First-principles data

We ran r²SCAN+D3(BJ) on Cd4S2SeTe in P3m1 (P3m1-type order, 10% pairs of dissimilar atoms) (remark: doubtful: it includes the strain energy of another functional's geometry) and found that its energy relative to the P3m1 order with 40% unlike pairs is -2.644 meV/atom.

When In2GaAlN4 in P3m1 (P3m1-type order, 10% pairs of dissimilar atoms) is calculated with PBE+D3(BJ) (remark: doubtful: it includes the strain energy of another functional's geometry), the energy relative to the P3m1 order with 40% unlike pairs is 2.336 meV/atom.

We ran PBEsol+D3 on Ga2TeSe in P-6m2 (P-6m2 order with 35% unlike pairs) (remark: doubtful: it includes the strain energy of another functional's geometry) and found that its energy relative to the P3m1 order with 40% unlike pairs is 0.698 meV/atom.

We ran MACE-MPA-0 (machine-learned potential) on TaNbC in P3m1 (P3m1-type order, 30% pairs of dissimilar atoms) and found that its energy relative to the P3m1 order with 40% unlike pairs is 0.580 meV/atom.

We ran MACE-MPA-0 (machine-learned potential) on Hg4S2SeTe in P3m1 (P3m1 order with 10% unlike pairs) and found that its energy relative to the P3m1 order with 40% unlike pairs is 1.020 meV/atom.

When Janus SnSSe in P3m1 (P3m1 order with 50% unlike pairs) is calculated with rev-vdW-DF2, the energy relative to the P3m1 order with 40% unlike pairs is 0.822 meV/atom.

When Ga2InAlP4 in P3m1 (P3m1-type order, 10% pairs of dissimilar atoms) is calculated with PET-OMat-S (machine-learned potential), the energy relative to the P3m1 order with 40% unlike pairs is -1.118 meV/atom.

We ran GGA-PBEsol on Cd2HgZnS4 in P3m1 (P3m1-type order, 20% pairs of dissimilar atoms) and found that its energy relative to the P3m1 order with 40% unlike pairs is -1.821 meV/atom.

When InGaAl2P4 in P3m1 (P3m1-type order, 10% pairs of dissimilar atoms) is calculated with GGA-PBE (remark: doubtful: it includes the strain energy of another functional's geometry), the energy relative to the P3m1 order with 40% unlike pairs is -0.133 meV/atom.

When Cd4SSe2Te in P3m1 (P3m1-type order, 20% pairs of dissimilar atoms) is calculated with Stillinger-Weber (force field), the energy relative to the P3m1 order with 40% unlike pairs is 0.235 meV/atom.